Simulation summary

r2SCAN+rVV10 predicts that Na2CaCuBr5 (space group Cmc21) has a mean electron effective mass of 0.32 electron masses.
r²SCAN gives Eu2GeB2O8 (space group Pbcn) a mean electron effective mass of 16.00 electron masses.
r²SCAN gives TlClO4 (space group Pnma) a mean electron effective mass of 0.73 electron masses.
r2SCAN+rVV10 predicts that C16H14F3N5O (space group P21) has a mean electron effective mass of 48.00 electron masses.
r2SCAN+U+rVV10 gives Mn4SiO4(TeO3)Br2 (space group P21/m) a mean electron effective mass of 12.00 electron masses.
r²SCAN predicts that CaLa3VO8 (space group Cmcm) has a mean electron effective mass of 5.40 electron masses.
r2SCAN+rVV10 gives KCaPrBr6 (space group P-31c) a mean electron effective mass of 4.50 electron masses.
r2SCAN+rVV10 predicts that C6H10O (space group P212121) has a mean electron effective mass of 8.10 electron masses.
r2SCAN+rVV10 predicts that C11H11NO5Zn (space group P-1) has a mean electron effective mass of 24.00 electron masses.
r2SCAN+rVV10 predicts that Ca2SnGeTe4 (space group P2/m) has a mean electron effective mass of 0.34 electron masses.
r²SCAN predicts that SrCm2O4 (space group Cmcm) has a mean electron effective mass of 0.80 electron masses.
r2SCAN+rVV10 gives CuSbS2 (space group P-1) a mean electron effective mass of 0.36 electron masses.